NpCo2Si2 [I4/mmm], Ge substituting for Si, 1 in 10; PBEsol (remark: not the ground state); energy of substitution 0.64 eV
W2Rh9Zn [P4/mmm], Li substituting for Zn, 1 in 4; r2SCAN; energy of substitution 0.56 eV
Na3WO4Cl [P4/nmm], S incorporated on the O sublattice, substituted fraction x = 1/16; MS0 (remark: doubtful: it includes the strain energy of another functional's geometry); energy of substitution 2.80 eV
LaCrP2O8 [P-3], Sn substituting for P, 1 in 6; r2SCAN (remark: doubtful); energy of substitution 6.63 eV
Fe2Al3Si [Fd-3m], Sn incorporated on the Fe sublattice, substituted fraction x = 1/8; r2SCAN; energy of substitution 3.48 eV
TiMo2TaSe8 [Pmm2], Sb incorporated on the Mo sublattice (site 2 of 2), substituted fraction x = 1/8; r2SCAN (remark: doubtful: it includes the strain energy of another functional's geometry); energy of substitution 2.76 eV
Nb2V2C3 [R3m], Ta incorporated on the Nb sublattice (6-fold site), substituted fraction x = 1/8; mBEEF (remark: doubtful: it includes the strain energy of another functional's geometry); energy of substitution -0.03 eV
rhombohedral BiAlO3, P incorporated on the Al sublattice, substituted fraction x = 1/8; r²SCAN+rVV10; energy of substitution 6.57 eV
CoSn2 [I4/mcm], Rh incorporated on the Co sublattice, substituted fraction x = 1/8; r2SCAN; energy of substitution -1.36 eV
pyrochlore Y2Ir2O7, In incorporated on the Ir sublattice, substituted fraction x = 1/8; rev-vdW-DF2 (remark: doubtful: it includes the strain energy of another functional's geometry); energy of substitution -1.30 eV
Au6Cu5 [Immm], Cd incorporated on the Au sublattice (next to 5 Au and 6 Cu), substituted fraction x = 1/18; LDA (remark: doubtful: it includes the strain energy of another functional's geometry); energy of substitution -0.21 eV
ordered Cd0.5Hg0.25Zn0.25Se [Amm2], In incorporated on the Cd sublattice, substituted fraction x = 1/8; rev-vdW-DF2 (remark: doubtful: it includes the strain energy of another functional's geometry); energy of substitution 0.51 eV
monoclinic Ga2S3 [Cc], As incorporated on the S sublattice (site 1 of 3), substituted fraction x = 1/24; r²SCAN+D4; energy of substitution 2.12 eV
Ag2HgSnS2Te2 [C2], Bi substituting for S, 1 in 8; PBEsol; energy of substitution 1.20 eV
L12 Pt3Ag [Pm-3m], As substituting for Ag, 1 in 8; r2SCAN; energy of substitution -0.02 eV
BaSrAg2P2 [P-3m1], Te substituting for P, 1 in 8; PBEsol+D3 (remark: doubtful: it includes the strain energy of another functional's geometry); energy of substitution 0.11 eV
Hf3Si [Pm-3n], Sc incorporated on the Hf sublattice, substituted fraction x = 1/24; PBEsol; energy of substitution -0.06 eV
AgSO4 [P-1], P incorporated on the S sublattice, substituted fraction x = 1/6; HSE06 (remark: doubtful: it includes the strain energy of another functional's geometry); energy of substitution -1.78 eV
L21 Co2FeAl, Ti incorporated on the Co sublattice, substituted fraction x = 1/16; r2SCAN (remark: doubtful); energy of substitution 1.06 eV
B2 MnPd [Pm-3m], Cd substituting for Pd, 1 in 16; r2SCAN (remark: not the ground state); energy of substitution 1.22 eV
MgTe2 [Pnnm], Sb substituting for Te, 1 in 32; PET-OMat-S (machine-learned potential); energy of substitution 1.02 eV
Ba6IrPt2 [R-3], Ca incorporated on the Ba sublattice, substituted fraction x = 1/24; HSE06; energy of substitution 0.10 eV
Si5C [P-4m2], S substituting for C, 1 in 8; PET-MAD-S 1.6 (machine-learned potential); energy of substitution -0.55 eV
Zr2RuGa8 [P4/mmm], Sn incorporated on the Ga sublattice (site 2 of 3), substituted fraction x = 1/32; r²SCAN+SOC (remark: doubtful: it includes the strain energy of another functional's geometry); energy of substitution 0.79 eV
rocksalt NbC, Sb incorporated on the Nb sublattice, substituted fraction x = 1/16; r2SCAN; energy of substitution 6.12 eV
rock-salt MnN [Fm-3m], H substituting for N, 1 in 16; r2SCAN (remark: not the ground state); energy of substitution 1.63 eV
IrAs3 [Im-3], Pd substituting for Ir, 1 in 8; PBEsol; energy of substitution 1.17 eV
HfSnS2Se2 [C2/m], Br incorporated on the S sublattice (next to 3 Sn), substituted fraction x = 1/8; HSE06+D3(BJ) (remark: doubtful: it includes the strain energy of another functional's geometry); energy of substitution 0.16 eV
Nb6MnAl [Pm-3], Co substituting for Mn, 1 in 4; HSE06; energy of substitution -1.33 eV
VMo2CrN4 [P-6m2], W substituting for Mo, 1 in 8; r²SCAN+rVV10; energy of substitution 0.42 eV
LiSr3Ru2O9 [P-3], Ba incorporated on the Sr sublattice (site 1 of 2), substituted fraction x = 1/9; vdW-DF2 (remark: doubtful: it includes the strain energy of another functional's geometry); energy of substitution 0.11 eV
Ru2Al3 [I4/mmm], Cd incorporated on the Ru sublattice, substituted fraction x = 1/10; vdW-DF3-opt1 (remark: doubtful: it includes the strain energy of another functional's geometry); energy of substitution 2.28 eV